DFT results

According to DFT-r2SCAN, W2AlB [P63/mmc] has a G-modulus of 123 GPa, a Young's modulus (Y) of 310 GPa, a Poisson coefficient of 0.26, a density ρ of 12.4 g/cm³, a K of 218 GPa and a universal anisotropic index of 0.80.